DFT results

## Rh4PtZn2Sn (space group P4/mmm)
r2SCAN meta-GGA results
5s-projected electron count per Sn site in the occupied bands: 1.3
barycentre of the filled part of the Sn 5s band referenced to the Fermi energy: -8.74 eV
5p-projected electron count per Sn site in the occupied bands: 2.8
barycentre of the filled part of the Sn 5p band referenced to the Fermi energy: -4.50 eV

## GdNiGe (space group Pnma)
r2SCAN meta-GGA results
5d-projected electron count per Gd site in the occupied bands: 2.2
barycentre of the filled part of the Gd 5d band referenced to the Fermi energy: -2.60 eV
4f-projected electron count per Gd site in the occupied bands: 7.1
barycentre of the filled part of the Gd 4f band referenced to the Fermi energy: -4.92 eV
3d-projected electron count per Ni site in the occupied bands: 8.8
barycentre of the filled part of the Ni 3d band referenced to the Fermi energy: -1.77 eV

## YInSeS (space group P-6m2)
r2SCAN+rVV10 results
4d-projected electron count per Y site in the occupied bands: 1.8
5s-projected electron count per In site in the occupied bands: 1.8
occupied In 5s band centre relative to the VBM: -3.55 eV
5p-projected electron count per In site in the occupied bands: 1.0
4p-projected electron count per Se site in the occupied bands: 4.6
occupied Se 4p band centre relative to the VBM: -2.92 eV

## GdAl22O34 (space group P-1)
r2SCAN meta-GGA results
2p-projected electron count per O site in the occupied bands: 5.2
occupied O 2p band centre relative to the VBM: -7.34 eV

## Tl2VSe2F (space group P21/m)
r2SCAN meta-GGA results
4p-projected electron count per Se site in the occupied bands: 4.6
occupied Se 4p band centre relative to the VBM: -2.88 eV
2p-projected electron count per F site in the occupied bands: 5.6
occupied F 2p band centre relative to the VBM: -4.92 eV

## C6H14N8O2 (space group C2/c)
r2SCAN+rVV10 results
2p-projected electron count per N site in the occupied bands: 3.3
occupied N 2p band centre relative to the VBM: -3.63 eV

## Cs2K2Au2O (space group C2/m)
r2SCAN meta-GGA results
2p-projected electron count per O site in the occupied bands: 5.4
occupied O 2p band centre relative to the VBM: -0.30 eV

## Ruddlesden-Popper SrLa2Al2O7 (space group I4/mmm)
r2SCAN meta-GGA results
2p-projected electron count per O site in the occupied bands: 5.0
occupied O 2p band centre relative to the VBM: -1.97 eV

## Cd2ScPaO6 (space group R3)
r2SCAN meta-GGA results
4d-projected electron count per Cd site in the occupied bands: 9.9
occupied Cd 4d band centre relative to the VBM: -6.41 eV
3d-projected electron count per Sc site in the occupied bands: 1.2
occupied Sc 3d band centre relative to the VBM: -2.36 eV
6d-projected electron count per Pa site in the occupied bands: 1.7
occupied Pa 6d band centre relative to the VBM: -3.05 eV

## HgCd3S4 (space group Pmn21)
r2SCAN+rVV10 results
5d-projected electron count per Hg site in the occupied bands: 10
occupied Hg 5d band centre relative to the VBM: -6.09 eV
4d-projected electron count per Cd site in the occupied bands: 10
occupied Cd 4d band centre relative to the VBM: -7.70 eV
3p-projected electron count per S site in the occupied bands: 5.2
occupied S 3p band centre relative to the VBM: -2.18 eV

## LaFeNi (space group Imma)
r2SCAN meta-GGA results
5d-projected electron count per La site in the occupied bands: 2.6
barycentre of the filled part of the La 5d band referenced to the Fermi energy: -2.47 eV
4f-projected electron count per La site in the occupied bands: 0.2
barycentre of the filled part of the La 4f band referenced to the Fermi energy: -1.71 eV
3d-projected electron count per Ni site in the occupied bands: 8.8
barycentre of the filled part of the Ni 3d band referenced to the Fermi energy: -2.07 eV

## K2Al2O3F2 (space group C2/m)
r2SCAN meta-GGA results
2p-projected electron count per F site in the occupied bands: 5.7
occupied F 2p band centre relative to the VBM: -3.81 eV

## TlLu(CO3)2 (space group C2/c)
r2SCAN meta-GGA results
6s-projected electron count per Tl site in the occupied bands: 1.9
occupied Tl 6s band centre relative to the VBM: -2.27 eV
6p-projected electron count per Tl site in the occupied bands: 0.5
occupied Tl 6p band centre relative to the VBM: -3.28 eV
5d-projected electron count per Lu site in the occupied bands: 1.2
occupied Lu 5d band centre relative to the VBM: -4.36 eV

## V2Ni2Ga (space group Cmmm)
r2SCAN meta-GGA results
3d-projected electron count per V site in the occupied bands: 4.0
barycentre of the filled part of the V 3d band referenced to the Fermi energy: -1.79 eV
3d-projected electron count per Ni site in the occupied bands: 8.8
barycentre of the filled part of the Ni 3d band referenced to the Fermi energy: -2.27 eV
4s-projected electron count per Ga site in the occupied bands: 1.1
barycentre of the filled part of the Ga 4s band referenced to the Fermi energy: -7.49 eV

## Cs2PbPuSe4 (space group P2/m)
r2SCAN+rVV10 results
5f-projected electron count per Pu site in the occupied bands: 5.1
occupied Pu 5f band centre relative to the VBM: -1.43 eV
4p-projected electron count per Se site in the occupied bands: 4.7
occupied Se 4p band centre relative to the VBM: -1.79 eV

## Sc2AsO2 (space group I4/mmm)
r2SCAN meta-GGA results
4s-projected electron count per As site in the occupied bands: 1.8
barycentre of the filled part of the As 4s band referenced to the Fermi energy: -10.15 eV
4p-projected electron count per As site in the occupied bands: 3.9
barycentre of the filled part of the As 4p band referenced to the Fermi energy: -1.86 eV
3d-projected electron count per Sc site in the occupied bands: 1.3
barycentre of the filled part of the Sc 3d band referenced to the Fermi energy: -4.30 eV

## YCo2GeSi (space group I4mm)
r2SCAN meta-GGA results
4p-projected electron count per Ge site in the occupied bands: 3.1
barycentre of the filled part of the Ge 4p band referenced to the Fermi energy: -3.71 eV
3p-projected electron count per Si site in the occupied bands: 3.0
barycentre of the filled part of the Si 3p band referenced to the Fermi energy: -3.82 eV

## VNi14As (space group P4/mmm)
r2SCAN meta-GGA results
4p-projected electron count per As site in the occupied bands: 3.8
barycentre of the filled part of the As 4p band referenced to the Fermi energy: -5.98 eV

## TiPtBi (space group R-3m)
r2SCAN+rVV10 results
3d-projected electron count per Ti site in the occupied bands: 2.7
barycentre of the filled part of the Ti 3d band referenced to the Fermi energy: -2.37 eV
5d-projected electron count per Pt site in the occupied bands: 8.8
barycentre of the filled part of the Pt 5d band referenced to the Fermi energy: -4.29 eV
6s-projected electron count per Bi site in the occupied bands: 1.9
barycentre of the filled part of the Bi 6s band referenced to the Fermi energy: -10.84 eV

## K6Na3GaSb4 (space group P63/mmc)
r2SCAN+rVV10 results
3p-projected electron count per K site in the occupied bands: 6.0
occupied K 3p band centre relative to the VBM: -14.73 eV
4s-projected electron count per Ga site in the occupied bands: 1.2
occupied Ga 4s band centre relative to the VBM: -6.37 eV
4p-projected electron count per Ga site in the occupied bands: 2.2
5s-projected electron count per Sb site in the occupied bands: 1.7

## C4H12N6 (space group P21/c)
r2SCAN+rVV10 results
2p-projected electron count per C site in the occupied bands: 2.7
occupied C 2p band centre relative to the VBM: -6.38 eV
1s-projected electron count per H site in the occupied bands: 0.6
occupied H 1s band centre relative to the VBM: -6.05 eV
2p-projected electron count per N site in the occupied bands: 3.4
occupied N 2p band centre relative to the VBM: -4.52 eV

## CaPd4ZnAl2 (space group R-3m)
r2SCAN meta-GGA results
4d-projected electron count per Pd site in the occupied bands: 9.5
barycentre of the filled part of the Pd 4d band referenced to the Fermi energy: -3.47 eV
3d-projected electron count per Zn site in the occupied bands: 10
barycentre of the filled part of the Zn 3d band referenced to the Fermi energy: -7.63 eV
3p-projected electron count per Al site in the occupied bands: 2.4
barycentre of the filled part of the Al 3p band referenced to the Fermi energy: -3.21 eV

## La3Al9Ge2 (space group Immm)
r2SCAN meta-GGA results
4s-projected electron count per Ge site in the occupied bands: 1.4
barycentre of the filled part of the Ge 4s band referenced to the Fermi energy: -8.44 eV
4p-projected electron count per Ge site in the occupied bands: 2.7
barycentre of the filled part of the Ge 4p band referenced to the Fermi energy: -3.75 eV

## Pd5InSe2 (space group I4/mmm)
r2SCAN+rVV10 results
4p-projected electron count per Se site in the occupied bands: 4.2
barycentre of the filled part of the Se 4p band referenced to the Fermi energy: -3.75 eV

## ScNi9Sn2 (space group P4/mmm)
r2SCAN meta-GGA results
5p-projected electron count per Sn site in the occupied bands: 3.0
barycentre of the filled part of the Sn 5p band referenced to the Fermi energy: -4.60 eV

## CaEuCu2Sb2 (space group P-3m1)
r2SCAN meta-GGA results
5d-projected electron count per Eu site in the occupied bands: 1.6
4f-projected electron count per Eu site in the occupied bands: 6.9
barycentre of the filled part of the Eu 4f band referenced to the Fermi energy: -0.32 eV
3d-projected electron count per Cu site in the occupied bands: 9.8
barycentre of the filled part of the Cu 3d band referenced to the Fermi energy: -3.38 eV
5s-projected electron count per Sb site in the occupied bands: 1.6

## Sc3FeCo2 (space group P4/mmm)
r2SCAN meta-GGA results
3d-projected electron count per Sc site in the occupied bands: 2.0
barycentre of the filled part of the Sc 3d band referenced to the Fermi energy: -1.69 eV
3d-projected electron count per Fe site in the occupied bands: 6.7
barycentre of the filled part of the Fe 3d band referenced to the Fermi energy: -2.51 eV
3d-projected electron count per Co site in the occupied bands: 7.9
barycentre of the filled part of the Co 3d band referenced to the Fermi energy: -1.73 eV

## Dy2CoGa8 (space group P4/mmm)
r2SCAN meta-GGA results
5d-projected electron count per Dy site in the occupied bands: 2.6
barycentre of the filled part of the Dy 5d band referenced to the Fermi energy: -2.95 eV
3d-projected electron count per Co site in the occupied bands: 8.0
barycentre of the filled part of the Co 3d band referenced to the Fermi energy: -1.82 eV
4s-projected electron count per Ga site in the occupied bands: 1.1
barycentre of the filled part of the Ga 4s band referenced to the Fermi energy: -6.46 eV

## Rb3Sm2YO6 (space group C2/m)
r2SCAN meta-GGA results
2p-projected electron count per O site in the occupied bands: 5.1
occupied O 2p band centre relative to the VBM: -0.96 eV

## Tl6Te3S (space group C2/m)
r2SCAN+rVV10 results
6s-projected electron count per Tl site in the occupied bands: 1.7
barycentre of the filled part of the Tl 6s band referenced to the Fermi energy: -5.41 eV
6p-projected electron count per Tl site in the occupied bands: 1.2
5s-projected electron count per Te site in the occupied bands: 1.8
barycentre of the filled part of the Te 5s band referenced to the Fermi energy: -10.92 eV
5p-projected electron count per Te site in the occupied bands: 4.2

## Ba3Pd2Ga3 (space group Cmcm)
r2SCAN meta-GGA results
5p-projected electron count per Ba site in the occupied bands: 5.9
barycentre of the filled part of the Ba 5p band referenced to the Fermi energy: -13.96 eV
4d-projected electron count per Pd site in the occupied bands: 9.4
barycentre of the filled part of the Pd 4d band referenced to the Fermi energy: -3.14 eV
4s-projected electron count per Ga site in the occupied bands: 1.5
barycentre of the filled part of the Ga 4s band referenced to the Fermi energy: -5.89 eV

## RhPd2PtSn2 (space group Pmc21)
r2SCAN meta-GGA results
4d-projected electron count per Rh site in the occupied bands: 8.5
barycentre of the filled part of the Rh 4d band referenced to the Fermi energy: -2.22 eV
4d-projected electron count per Pd site in the occupied bands: 9.4
barycentre of the filled part of the Pd 4d band referenced to the Fermi energy: -3.19 eV
5d-projected electron count per Pt site in the occupied bands: 9.1
barycentre of the filled part of the Pt 5d band referenced to the Fermi energy: -3.58 eV